{"formula": "CaCdC", "sg": "F-43m", "xc": "r²SCAN", "formation enthalpy [eV/atom]": 0.34}